According to r²SCAN+rVV10, Si2Te3 (P-31m, trigonal) has a bulk modulus of 32 GPa.